ωB97X-D3(BJ) predicts that the TS of the protolysis Al(CH3)2Cl(g) + (CH3)3CNH2(g) → Al((CH3)3CNH)(CH3)Cl(g) + CH4(g) (singlet reaction channel) has a magnitude of the imaginary wavenumber of 1528 1/cm, an additional inter-reactant Al–H bond distance of 1.79 Å, an Al–H Mayer BO (additional inter-reactant bond) of 0.18 and a Hirshfeld fragment charge (first reactant) of -0.07 e.